Calculated properties

SnGeSe4 [P2/m, no. 10], freestanding sheet, 1 layer by r2SCAN+rVV10 (remark: doubtful: it includes the strain energy of another functional's geometry) → heat of formation -0.22 eV per atom
Cu3AgO2 [R-3m] by r2SCAN → heat of formation -0.44 eV per atom
ZnWO4 [C2/c], sheet, 1 layer by LDA → heat of formation -2.22 eV per atom
K2TaNbO6 (potassium tantalum niobium oxide) [R3m, no. 160] by MACE-MPA-0+D3(BJ) (machine-learned potential) → heat of formation -2.77 eV per atom
Sn3Ge5S3Se5 [Pm, no. 6] by LDA (remark: doubtful: it includes the strain energy of another functional's geometry) → heat of formation -0.32 eV per atom
In3PAs2 [C2221] by PBEsol → heat of formation -0.21 eV per atom
CdHgSe2 [P3m1] by LDA (remark: doubtful: it includes the strain energy of another functional's geometry) → heat of formation -0.35 eV per atom
HfTiCo2Sb2 [R3m] by r2SCAN (remark: doubtful: it includes the strain energy of another functional's geometry) → heat of formation -0.68 eV per atom